With r²SCAN+rVV10//rev-vdW-DF2, we obtain for CH3CH2OH* dissociation to CH2CH2OH* and H* on Rh(111) with 1.9 preadsorbed methylcyclopentadienyl groups per nm² (supercell area of 1.57 nm²) (remark: the same calculation in rev-vdW-DF2 missed its lab check on clean surfaces' barriers; the slab's lower magnetic state isn't used; it binds differently on the clean surface; the clean surface's cell may differ in width) an ETS(covered) − ETS(clean), both relative to the gas phase of 0.26 eV. With r²SCAN+rVV10//rev-vdW-DF2, we obtain for the reaction O2* → 2 O* on Ir(211) precovered with 1.6 hfac per nm² (1.82 nm² cell, hfac: hexafluoroacetylacetonate) (remark: the same calculation in rev-vdW-DF2 missed its lab check on clean surfaces' barriers; the clean surface's value is doubtful; the clean surface's cell may differ in width) an ETS(covered) − ETS(clean), both relative to the gas phase of -0.26 eV. Calculations on the reaction Si2Cl6* → 2 SiCl3* on Ni/Si-terminated NiSi(111) precovered with 0.6 iPr-dad per nm² (1.54 nm² cell, iPr-dad: 1,4-diisopropyl-1,4-diazabutadiene) with rev-vdW-DF2 (remark: this method missed its lab check on clean surfaces' barriers; only an estimate, as no saddle converged; the clean surface's cell may differ in width; the clean surface's value is doubtful) yield an ETS(covered) − ETS(clean), both relative to the gas phase of -0.41 eV. With r²SCAN+rVV10//rev-vdW-DF2, we obtain for (CH3)3CNH2* → (CH3)3CNH* + H* on Mo(110) precovered with 10.7 F/nm² (supercell area of 1.12 nm²) (remark: the same calculation in rev-vdW-DF2 missed its lab check on clean surfaces' barriers; the layer has a lower arrangement that the search missed; the layer rearranges into a higher form than its reference, and a lower one may exist) an ETS(covered) − ETS(clean), both relative to the gas phase of 0.23 eV. With r²SCAN+rVV10//rev-vdW-DF2, we obtain for the reaction Al(CH3CH(CH2)CH3)3* → Al(CH3CH(CH2)CH3)2* + CH3CH(CH2)CH3* on Al-terminated RuAl(100) precovered with 1.2 dmbd per nm² (1.61 nm² cell, dmbd: 2,3-dimethylbutadiene) (remark: the same calculation in rev-vdW-DF2 missed its lab check on clean surfaces' barriers; the clean surface was searched harder than the layer; it binds differently on the clean surface) an ETS(covered) − ETS(clean), both relative to the gas phase of 0.81 eV. With optB88-vdW//rev-vdW-DF2, we obtain for the reaction Ru(dmpd)2* → Ru(dmpd)* + dmpd* on Ru(10-15) precovered with 5.9 O per nm² (1.69 nm² cell, dmpd: 2,4-dimethylpentadienyl) (remark: the same calculation in rev-vdW-DF2 missed its lab check on clean surfaces' barriers; the layer rearranges into a higher form than its reference, and a lower one may exist; the search may have missed a lower arrangement of the layer; only an estimate, as no saddle converged; it binds differently on the clean surface; DFT didn't follow the whole path; the clean surface's value is doubtful) an ETS(covered) − ETS(clean), both relative to the gas phase of 1.96 eV. Calculations on the dissociation of TiF4* into TiF3* and F* on the Al-terminated Al3Ti(110) surface precovered with 17.1 Al atoms/nm² (supercell area of 1.4 nm²) with optB88-vdW//rev-vdW-DF2 (remark: the same calculation in rev-vdW-DF2 missed its lab check on clean surfaces' barriers; a structure isn't fully relaxed; DFT didn't follow the whole path; it binds differently on the clean surface) yield an ETS(covered) − ETS(clean), both relative to the gas phase of 0.95 eV. Calculations on the surface reaction SiH3CH3(a) → CH3(a) + SiH3(a) on Si-terminated NbSi2(10-12) with Br preadsorbed at 6.5 atoms nm⁻² (supercell area of 1.53 nm²) with rev-vdW-DF2 (remark: this method missed its lab check on clean surfaces' barriers; the surface itself rearranges; the layer rearranges into a higher form than its reference, and a lower one may exist; the clean surface was searched harder than the layer; it binds differently on the clean surface) yield an ETS(covered) − ETS(clean), both relative to the gas phase of 1.08 eV. With rev-vdW-DF2, we obtain for the decomposition of Al(CH3)2Cl* to Al(CH3)Cl* + CH3* on Cp-covered Al/Sc-terminated Al3Sc(111) at 3.0 Cp/nm² (supercell area of 2.03 nm²) (remark: this method missed its lab check on clean surfaces' barriers; the surface itself rearranges; may include a further rebuilding of the surface; the clean surface's cell may differ in width) an ETS(covered) − ETS(clean), both relative to the gas phase of 0.95 eV. Calculations on the reaction SiH3N(CH3)2* → SiH2N(CH3)2* + H* on Si-terminated Mo3Si(110) precovered with 14.8 F per nm² (1.35 nm² cell) with r²SCAN+rVV10//rev-vdW-DF2 (remark: the same calculation in rev-vdW-DF2 missed its lab check on clean surfaces' barriers; the surface itself rearranges; counts from the reactant's rearranged layer; the top may be too high, as its layer is in a higher form than the reactant's; may include a further rebuilding of the surface; the saddle is mainly another motion than the bond's breaking; it binds differently on the clean surface) yield an ETS(covered) − ETS(clean), both relative to the gas phase of 2.42 eV. With r²SCAN+rVV10//rev-vdW-DF2, we obtain for the reaction WO2Cl2* → WO2Cl* + Cl* on Si-terminated tetragonal WSi2(112) precovered with 18.5 W per nm² (1.24 nm² cell) (remark: the same calculation in rev-vdW-DF2 missed its lab check on clean surfaces' barriers; the surface itself rearranges; the layer is metastable; the clean surface's value is doubtful) an ETS(covered) − ETS(clean), both relative to the gas phase of -5.59 eV. With r²SCAN+rVV10//rev-vdW-DF2, we obtain for the reaction Ti(N(CH3)2)3(Cp)* → Ti(N(CH3)2)2(Cp)* + N(CH3)2* on Si-terminated C54-TiSi2(111) precovered with 2.8 (Cp) per nm² (supercell area of 1.82 nm²) (remark: the same calculation in rev-vdW-DF2 missed its lab check on clean surfaces' barriers; it binds differently on the clean surface) an ETS(covered) − ETS(clean), both relative to the gas phase of 1.15 eV.